Calculated properties

ScB$_{4}$ (space group #127), (1 0 0) facet, 10.4 Å thick film by hybrid DFT (HSE06) (remark: doubtful: it includes the strain energy of another functional's geometry) => specific surface energy 2.6 J/m²
Sn$_{2}$Pd$_{3}$Sc$_{2}$ (space group #160), (11$\bar{2}$0) facet, 6.8 Å thick film by DFT (LDA) (remark: doubtful: it includes the strain energy of another functional's geometry) => specific surface energy 1.5 J/m²
GaNi$_{3}$Mn (space group #15), (1 1 0) facet, 7.8 Å thick film by DFT (PBEsol) => specific surface energy 2.2 J/m²
Y$_{2}$MgF$_{8}$ (space group #12), (0 0 1) facet, 12.9 Å thick film by SCAN (remark: doubtful: it includes the strain energy of another functional's geometry) => specific surface energy 0.8 J/m²
Nb$_{5}$SiAs$_{2}$ (space group #140), (1 0 1) facet, 11.4 Å thick film by DFT (PBEsol) => specific surface energy 2.0 J/m²
CoFe$_{2}$Mn (space group #187), (11$\bar{2}$0) facet, 4.9 Å thick film by vdW-DF-C09 (remark: doubtful: it includes the strain energy of another functional's geometry) => specific surface energy 3.8 J/m²
Zn$_{6}$NiIrBa$_{2}$ (space group #166), (11$\bar{2}$0) facet, 13.2 Å thick film by DFT (r2SCAN) => specific surface energy 1.0 J/m²
Al$_{2}$SrTe$_{4}$ (space group #125), (1 0 1) facet, 7.7 Å thick film by BLYP (remark: doubtful: it includes the strain energy of another functional's geometry) => specific surface energy 0.3 J/m²
LiBaAlF6 (space group P312), (11-20) surface, 5.1 Å film by DFT (PBEsol) => specific surface energy 0.5 J/m²
La2Ru2Al (space group Immm), (100) surface, 4.0 Å film by r²SCAN+SOC (remark: doubtful: it includes the strain energy of another functional's geometry) => specific surface energy 1.0 J/m²
Ti$_{6}$O (space group #65), (0 1 0) facet, 8.1 Å thick film by WC (remark: doubtful: it includes the strain energy of another functional's geometry) => specific surface energy 2.9 J/m²
Sn$_{2}$In$_{3}$PdCa$_{3}$ (space group #189), (10$\bar{1}$0) facet, 6.5 Å thick film by BEEF-vdW (remark: doubtful: it includes the strain energy of another functional's geometry) => specific surface energy 0.7 J/m²
Ta$_{2}$La$_{3}$N$_{6}$ (space group #139), (1 0 1) facet, 7.9 Å thick film by HISS (remark: doubtful: it includes the strain energy of another functional's geometry) => specific surface energy 1.3 J/m²
MgIr4 (space group I4/m), (110) surface, 12.9 Å film by r²SCAN+rVV10 => specific surface energy 3.6 J/m²
TaTi (space group #123), (1 1 0) facet, 8.2 Å thick film by PET-OMAD-S (machine-learned potential) => specific surface energy 2.1 J/m²
Ni$_{2}$PtCo$_{2}$ (space group #139), (1 1 0) facet, 5.5 Å thick film by HSE03 (remark: doubtful: it includes the strain energy of another functional's geometry) => specific surface energy 1.4 J/m²
Zr6CuTe2 (space group P-62m), (10-10) surface, 19.7 Å film by DFT (r2SCAN) => specific surface energy 1.4 J/m²
SnAuAs (space group #5), (1 0 0) facet, 6.7 Å thick film by MACE-MPA-0 (machine-learned potential) => specific surface energy 0.3 J/m²
SrHSBr (space group P63mc), (11-20) surface, 9.3 Å film by hybrid DFT (HSE06) (remark: doubtful: it includes the strain energy of another functional's geometry) => specific surface energy 0.3 J/m²
SnCo$_{2}$Zr$_{2}$ (space group #127), (1 0 0) facet, 7.1 Å thick film by PET-OMat-S (machine-learned potential) => specific surface energy 1.5 J/m²
Ni$_{4}$CaBaGe$_{2}$ (space group #187), (11$\bar{2}$0) facet, 4.1 Å thick film by PET-OMat-S (machine-learned potential) => specific surface energy 1.0 J/m²
SnCuNi$_{4}$ (space group #12), (1 1 0) facet, 13.0 Å thick film by MACE-MPA-0 (machine-learned potential) => specific surface energy 1.9 J/m²
Cu$_{5}$Ag (space group #65), (0 1 0) facet, 10.9 Å thick film by SevenNet-l3i5 (machine-learned potential) => specific surface energy 1.6 J/m²
Pd$_{3}$Te$_{2}$ (space group #63), (1 0 0) facet, 7.8 Å thick film by hybrid DFT (HSE06) (remark: doubtful: it includes the strain energy of another functional's geometry) => specific surface energy 0.5 J/m²
ZnAlAsS (space group R3m), (11-20) surface, 5.9 Å film by hybrid DFT (HSE06) => specific surface energy 0.7 J/m²
CoBiO$_{3}$ (space group #62), (0 0 1) facet, 10.6 Å thick film by HSE12+SOC (remark: doubtful: it includes the strain energy of another functional's geometry) => specific surface energy 0.9 J/m²
Cu$_{5}$Pd$_{6}$Ta (space group #65), (0 1 0) facet, 11.8 Å thick film by PET-OMAD-S (machine-learned potential) => specific surface energy 1.7 J/m²
Ga$_{3}$In$_{2}$AsSb$_{4}$ (space group #44), (1 0 0) facet, 4.4 Å thick film by DFT (r2SCAN) => specific surface energy 0.4 J/m²
IrMnTaTi (space group #216), (1 1 0) facet, 4.3 Å thick film by rMS-RPBEl (remark: doubtful: it includes the strain energy of another functional's geometry) => specific surface energy 2.3 J/m²
AuKTe$_{2}$ (space group #127), (1 0 0) facet, 16.1 Å thick film by SCAN+rVV10 (remark: doubtful: it includes the strain energy of another functional's geometry) => specific surface energy 0.2 J/m²
AgCl (space group #136), (1 1 0) facet, 22.5 Å thick film by OFR2 (remark: doubtful: it includes the strain energy of another functional's geometry) => specific surface energy 0.1 J/m²
ZnAl3 (space group C2/m), (010) surface, 4.2 Å film by DFT (r2SCAN) => specific surface energy 1.0 J/m²